Calculated properties

AuRh4Sc5 (P4/mmm) was studied in DFT-r2SCAN, where its 3d-projected local density of states at the Fermi level per eV per scandium atom equals 0.32, its 4d-projected local density of states at the Fermi level per eV per rhodium atom equals 0.18 and its 5d-projected local density of states at the Fermi level per eV per gold atom equals 0.096.
Co3CaGe2 (P6/mmm) was studied in DFT-r2SCAN, where its 3d-projected local density of states at the Fermi level per eV per calcium atom equals 0.18, its 3d-projected local density of states at the Fermi level per eV per cobalt atom equals 0.59, its 4s-projected local density of states at the Fermi level per eV per germanium atom equals 0.021 and its 4p-projected local density of states at the Fermi level per eV per germanium atom equals 0.15.
Within r²SCAN+rVV10, Y2ScTe2 (P4/mbm) is found to have a 4d-projected local density of states at the Fermi level per eV per yttrium atom of 0.71, a 3d-projected local density of states at the Fermi level per eV per scandium atom of 1.18, a 5s-projected local density of states at the Fermi level per eV per tellurium atom of 0.012 and a 5p-projected local density of states at the Fermi level per eV per tellurium atom of 0.056.
MnTbB4 (Pbam) was studied in DFT-r2SCAN, where its 5d-projected local density of states at the Fermi level per eV per terbium atom equals 0.22, its 3d-projected local density of states at the Fermi level per eV per manganese atom equals 0.80 and its 2p-projected local density of states at the Fermi level per eV per boron atom equals 0.11.
Within DFT-r2SCAN, Au4Ca4Sr3 (Immm) is found to have a 4d-projected local density of states at the Fermi level per eV per strontium atom of 0.78, a 3d-projected local density of states at the Fermi level per eV per calcium atom of 0.56 and a 5d-projected local density of states at the Fermi level per eV per gold atom of 0.037.
Within DFT-r2SCAN, SnSc4S2 (Cmcm) is found to have a 3d-projected local density of states at the Fermi level per eV per scandium atom of 0.89, a 5s-projected local density of states at the Fermi level per eV per tin atom of 0.010, a 5p-projected local density of states at the Fermi level per eV per tin atom of 0.25 and a 3p-projected local density of states at the Fermi level per eV per sulfur atom of 0.044.
Within DFT-r2SCAN, GaZr4Ge (I422) is found to have a 4d-projected local density of states at the Fermi level per eV per zirconium atom of 0.84, a 4s-projected local density of states at the Fermi level per eV per gallium atom of 0.013, a 4p-projected local density of states at the Fermi level per eV per gallium atom of 0.32, a 4s-projected local density of states at the Fermi level per eV per germanium atom of 0.010 and a 4p-projected local density of states at the Fermi level per eV per germanium atom of 0.15.
Within DFT-r2SCAN, ScMgNiRu (F-43m) is found to have a 3d-projected local density of states at the Fermi level per eV per scandium atom of 0.40, a 3d-projected local density of states at the Fermi level per eV per nickel atom of 0.46 and a 4d-projected local density of states at the Fermi level per eV per ruthenium atom of 0.76.
Within DFT-r2SCAN, Y8Ge3PSe4 (R-3m) is found to have a 4d-projected local density of states at the Fermi level per eV per yttrium atom of 0.24, a 4s-projected local density of states at the Fermi level per eV per germanium atom of 0.001, a 4p-projected local density of states at the Fermi level per eV per germanium atom of 0.086, a 3p-projected local density of states at the Fermi level per eV per phosphorus atom of 0.036 and a 4p-projected local density of states at the Fermi level per eV per selenium atom of 0.036.
Pt2IrRh (P4/nmm) was studied in DFT-r2SCAN, where its 4d-projected local density of states at the Fermi level per eV per rhodium atom equals 1.44, its 5d-projected local density of states at the Fermi level per eV per iridium atom equals 1.37 and its 5d-projected local density of states at the Fermi level per eV per platinum atom equals 0.94.
TaFeTe5 (Cmcm) was studied in r²SCAN+rVV10, where its 3d-projected local density of states at the Fermi level per eV per iron atom equals 0.76, its 5d-projected local density of states at the Fermi level per eV per tantalum atom equals 0.27, its 5s-projected local density of states at the Fermi level per eV per tellurium atom equals 0.009 and its 5p-projected local density of states at the Fermi level per eV per tellurium atom equals 0.26.
Ag3Y5 (P4/mmm) was studied in DFT-r2SCAN, where its 4d-projected local density of states at the Fermi level per eV per yttrium atom equals 0.73 and its 4d-projected local density of states at the Fermi level per eV per silver atom equals 0.047.
Rh2MoB4 (Immm) was studied in DFT-r2SCAN, where its 4d-projected local density of states at the Fermi level per eV per molybdenum atom equals 0.59, its 4d-projected local density of states at the Fermi level per eV per rhodium atom equals 0.34 and its 2p-projected local density of states at the Fermi level per eV per boron atom equals 0.098.
Within DFT-r2SCAN, Al4Au3MgY2 (P-4m2) is found to have a 4d-projected local density of states at the Fermi level per eV per yttrium atom of 0.79, a 5d-projected local density of states at the Fermi level per eV per gold atom of 0.088 and a 3p-projected local density of states at the Fermi level per eV per aluminum atom of 0.43.
TaTl2Na3Se6 (C2/m) was studied in r²SCAN+rVV10, where its 6s-projected local density of states at the Fermi level per eV per thallium atom equals 0.17, its 6p-projected local density of states at the Fermi level per eV per thallium atom equals 0.025, its 5d-projected local density of states at the Fermi level per eV per tantalum atom equals 0.35 and its 4p-projected local density of states at the Fermi level per eV per selenium atom equals 0.12.
Within DFT-r2SCAN, ordered Hf1.5Ti1.5In (Immm) is found to have a 5d-projected local density of states at the Fermi level per eV per hafnium atom of 0.72, a 3d-projected local density of states at the Fermi level per eV per titanium atom of 0.97, a 5s-projected local density of states at the Fermi level per eV per indium atom of 0.029 and a 5p-projected local density of states at the Fermi level per eV per indium atom of 0.24.